crystal & system & method & shortest Ni-Cu bond length between adsorbate and surface [Å] & largest Δd(Ni-O) on adsorption [Å] \\
\hline
Ni(acac)2 adsorbed on bare Cu(111) & coverage 0.67 per nm², intact & r2SCAN+rVV10 & 2.96 & 0.012 \\